We ran HSE on Zn3MnF8 in Cm and found that its theoretical minimum direct energy gap is 4.53 eV.
When LiYCdCl6 in P-31c is calculated with r2SCAN+rVV10, the splitting of the top two valence bands is 0.00 eV.
When BaInP in P3m1 is calculated with r2SCAN+rVV10, the mh* (ab plane) is 0.71 mₑ and the hole effective mass along [001] is 0.15 mₑ.
We ran r2SCAN+rVV10 on Ca12P6N in R-3 and found that its shortest Ca–N bond length is 2.50 Å and its shortest Ca–P bond length is 2.78 Å.